Q: What does r2SCAN+rVV10//rev-vdW-DF2 give for breakdown of CH₂NH already adsorbed on Al/Ir-terminated IrAl(110) into CH₂* and NH* (remark: not checked against measurements)?
A: The ΔE_rxn (species adsorbed separately) is 0.05 eV.

Q: What does optB88-vdW//r2SCAN+rVV10 give for the reaction O-[C3H9Si]* + RuCp2 → O-Ru(C5H5)* + [C3H9Si]C5H5 (RuCp2 = bis(cyclopentadienyl)ruthenium) at a full inhibitor layer of (dimethylamino)trimethylsilane (bound by SiMe3(NMe2) + H* → SiC3H9* + C2H7N; 2.8 per nm²) on a-SiO₂ slab with 4.1 surface OH per nm² (slab cell with a surface area of 1.45 nm²) (remark: not checked against measurements; one patch of a glass that a learned potential made; the slab has a lower form)?
A: The reaction energy from the separated reactants to the adsorbed products is 2.06 eV and the ΔEr for non-interacting reactants going to non-interacting products is 3.56 eV.

Task: estimate the rev-vdW-DF2//r2SCAN+rVV10 result for the reaction O-H* + O-HfI3* → (O)2HfI2* + HI (later ligand exchange; following O-H* + HfI4 → O-HfI3* + HI; the grafted Hf is bonded to two O and one OH of the surface) on hydroxylated monoclinic HfO2(-111), with 2.3 terminal OH and 2.3 bridging OH per nm² (1.31 nm² cell) (remark: not checked against measurements).
Answer: overall reaction energy, products separated 1.66 eV, ΔE_rxn (separated products, best site found) 1.54 eV, reaction energy ΔE before by-product desorption, products adsorbed 0.94 eV and desorption energy of the gas-phase product 0.72 eV

Task: estimate the r2SCAN+rVV10 result for the reaction PH2* → PH* + H* (decomposition of an adsorbed fragment; the group's H moves to a surface Si atom that is two bonds from its site, and its P atom bonds to a surface Ge atom that is two bonds from its site) at the two atoms of one dimer (Si-PH2 and Si-H) on otherwise clean Si(001)-2×1 with one Ge atom in the nearest like top site not bonded to the site (lateral cell area of 2.36 nm²) (remark: not checked against measurements; a bare dimer is flat rather than buckled in some state).
Answer: reaction energy to the product at the most stable site found -0.63 eV

Q: What does RPBE//rev-vdW-DF2 give for the reaction Ni(CH2CHCH2)(CH2CHCH)* → Ni(CH2CHCH2)* + CH2CHCH* on Ni/Si-terminated NiSi(111) (remark: this method puts whole depositions too far uphill)?
A: The ΔE_rxn (species adsorbed separately) is -0.57 eV.

Task: estimate the RPBE//r2SCAN+rVV10 result for the etch step *MoF4 + *F → MoF5(g) (the Mo is an adatom, and takes F from the terrace) on Mo(110) with a terrace F coverage of 0.9 nm⁻² (A = 1.12 nm² per surface cell) (remark: not checked against measurements; the open-shell product is less sure).
Answer: ΔE_rxn including desorption of the products 3.07 eV, desorption energy of the volatile product 1.97 eV and ΔE_des of the volatile product from its most stable adsorbed configuration located 2.61 eV

Task: estimate the rev-vdW-DF2//r2SCAN+rVV10 result for the etch step *SnF + *O + HF(g) + HF(g) → *SnF-F + *O-H + HF(g) (HF splitting its H-F bond over SnF and O, with a second HF as the proton's relay) on fluorinated rutile SnO2(110), with 4.7 terminal F and 4.7 bridging F per nm² (1.29 nm² slab model) (remark: not checked against measurements; other bonds change too; sensitive to the slab's thickness; the product isn't quite the equation's).
Answer: ΣE(isolated products) − ΣE(isolated reactants) 1.12 eV, ΔE_rxn from isolated reactants to adsorbed products (before desorption) 0.52 eV and desorption energy E_des of the volatile product 0.60 eV

Task: estimate the HSE06-D3(BJ)//r2SCAN+rVV10 result for the etch step (*Si)SiF3 + HCl(g) → *SiH + SiClF3(g) (HCl breaking the last Si-Si back bond; once the site has reacted with 2 F2) on F-Si(111) surface with each top Si atom singly terminated (1.15 nm² slab model) (remark: not checked against measurements; an adsorbed atom starts beneath the surface; may include the relief of strain in an etched pit; other bonds change too).
Answer: ΔE_rxn from isolated reactants to adsorbed products (before desorption) -1.12 eV

Q: What does optB88-vdW//rev-vdW-DF2 give for the reaction Rh(CH₂CHCHCH₂)* + O* → Rh(CH₂CHCHCH)* + OH* on the Rh(111) surface (remark: this method puts whole depositions too far uphill)?
A: The ΔE_rxn (species adsorbed separately) is 0.15 eV.

Q: What does optB88-vdW//rev-vdW-DF2 give for the reaction MoO2(HCl)N* → MoO2N* + HCl* on Mo/N-terminated β-Mo2N(001) (remark: this method puts whole depositions too far uphill)?
A: The ΔE_rxn (species adsorbed separately) is -0.15 eV.

Q: What does r2SCAN+rVV10 give for the etch step *AuF + *F → AuF2(g) (the Au is an adatom, and takes F from the terrace) on Au(111) with a terrace F coverage of 7.7 nm⁻² (A = 1.16 nm² per surface cell) (remark: not checked against measurements; the initial surface has a lower form; the open-shell product is less sure)?
A: The ΔE_rxn including desorption of the products is 1.07 eV.

Task: estimate the RPBE//rev-vdW-DF2 result for scission of chemisorbed Nb(CH₃NCH₂) into adsorbed Nb and adsorbed CH₃NCH₂ on Si-terminated NbSi₂(101̄2) (remark: this method puts whole depositions too far uphill; the surface itself rearranges).
Answer: ΔE_rxn (species adsorbed separately) 0.66 eV

Q: What does HSE06-D3(BJ)//r2SCAN+rVV10 give for the reaction O-H* + O-MoF5* → (O)2MoF4* + HF (later ligand exchange; following O-H* + MoF6 → O-MoF5* + HF; the grafted Mo is bonded to one O and one OH of the surface) on amorphous InGaZnO₄ with an areal OH density of 6.9 groups/nm² (lateral cell area of 1.16 nm²) (remark: not checked against measurements; one patch of a glass that a learned potential made)?
A: The overall reaction energy, products separated is 0.82 eV, the ΔE_rxn (separated products, best site found) is 0.42 eV, the reaction energy ΔE before by-product desorption, products adsorbed is 0.44 eV and the desorption energy of the gas-phase product is 0.38 eV.

Task: estimate the r2SCAN+rVV10 result for the reaction H2 → H* + H* on bare Ru(10-10) (0.92 nm² cell) (remark: not checked against measurements; r2SCAN+rVV10's magnetism here may be an artefact).
Answer: reaction energy from the separated reactants to the adsorbed products -1.25 eV

Q: What does rev-vdW-DF2 give for the reaction Pt(CH3)2(cod)* + H* → Pt(CH3)(cod)* + CH4* on Si-terminated PtSi(011) (axes b < a < c) (cod: 1,5-cyclooctadiene) (remark: this method puts whole depositions too far uphill)?
A: The ΔE_rxn (species adsorbed separately) is -0.35 eV.

Q: What does rev-vdW-DF2 give for the decomposition of surface-bound CH₃N(CH₃)CH₂CNCH₃ to surface-bound CH₃NCCH₂ and N(CH₃)₂ on silicon-terminated CoSi₂(111) (remark: not checked against measurements)?
A: The ΔE_rxn (species adsorbed separately) is -0.37 eV.

Q: What does rev-vdW-DF2 give for the reaction AlH(Cp)* → AlH* + (Cp)* on Al/Sc-terminated Al3Sc(111) (remark: this method puts whole depositions too far uphill)?
A: The ΔE_rxn (species adsorbed separately) is -0.47 eV.

Task: estimate the rev-vdW-DF2 result for *CH₃CH(CH₃)NC(CH₃)N → *CH₃C(CH₃)NC(CH₃)N + *H on the Al/Ni-terminated NiAl(110) facet (remark: not checked against measurements).
Answer: ΔE_rxn (species adsorbed separately) 0.64 eV

Q: What does optB88-vdW//rev-vdW-DF2 give for the elementary step SiCl₂N(C(CH₃)(NCH₃))(CH₃)* → SiCl₂* + Me-amd* on CsCl-structured RuSi(110) with mixed Ru/Si termination (Me-amd: N,N'-dimethylacetamidinate) (remark: not checked against measurements)?
A: The ΔE_rxn (species adsorbed separately) is 0.34 eV.

Task: estimate the r2SCAN+rVV10//rev-vdW-DF2 result for the reaction WOBr2* → WBr2* + O* on W(110) (remark: this method puts whole depositions too far uphill).
Answer: ΔE_rxn (species adsorbed separately) -0.96 eV

Q: What does rev-vdW-DF2 give for the reaction SiBr3* → SiBr2* + Br* on Si-terminated C54-TiSi2(111) (remark: not checked against measurements)?
A: The ΔE_rxn (species adsorbed separately) is -0.06 eV.

Q: What does optB88-vdW//r2SCAN+rVV10 give for the reaction Ru(cymene)(chd) → Ru(cymene)* + chd (Ru(cymene)(chd) = (1,3-cyclohexadiene)(p-cymene)ruthenium) on a-Al₂O₃ slab with 7.2 surface OH per nm² (slab cell with a surface area of 1.11 nm²) (remark: not checked against measurements; one patch of a glass that a learned potential made; the adsorbed product is no minimum; the slab has a lower form)?
A: The reaction energy from the separated reactants to the adsorbed products is 1.17 eV.

Task: estimate the optB88-vdW//r2SCAN+rVV10 result for the reaction SiMe(NMe2)3 → C7H20N3Si* + H* (by C-H scission; SiMe(NMe2)3 = tris(dimethylamino)(methyl)silane) on clean Cu(111) (slab cell with a surface area of 0.88 nm²) (remark: not checked against measurements).
Answer: reaction energy from the separated reactants to the adsorbed products -0.33 eV

Q: What does rev-vdW-DF2 give for the reaction cyclo[C(CHCH)CHCHCHCH]* → cyclo[C(CHC)CHCHCHCH]* + H* on Al-terminated RuAl(100) (remark: not checked against measurements)?
A: The ΔE_rxn (species adsorbed separately) is 0.78 eV.